[r2SCAN] In3Ga4P6As (space group Cm): shortest distance from P to its first shell of neighbours = 2.350 Å, longest distance from P to its first shell of neighbours = 2.547 Å
[r²SCAN+D3(BJ)] Po3AsP (space group P2/c): shortest distance from P to its first shell of neighbours = 2.700 Å, longest distance from P to its first shell of neighbours = 3.175 Å
[rVV10] C29H23OP (space group Cc): shortest distance from P to its first shell of neighbours = 1.512 Å, longest distance from P to its first shell of neighbours = 1.512 Å